Q: What does HISS give for near-interface V_O, SiO2 on the polar faces of GaN (1.8 Å into the amorphous SiO2 from interface 2, the N face, (000-1), of GaN against SiO2, total charge +1, reaction: H in the O vacancy → the vacancy + H on a nearby anion) (remark: one path at one site in one model; not checked against measurements)?
A: The barrier for the forward reaction is 1.58 eV, the reverse barrier is 1.09 eV and the reaction energy, ΔE is 0.49 eV.

Q: What does HSE give for a regular Si-O bond near the interface of SiO2 on 4H-SiC(11-20) (0.2 Å into the 4H-SiC from interface 1, total charge 0, reaction: Si-O + H2O → Si-OH + H-O) (remark: one path at one site in one model; may include a change elsewhere in the stack; not checked against measurements)?
A: The barrier for the forward reaction is 3.38 eV.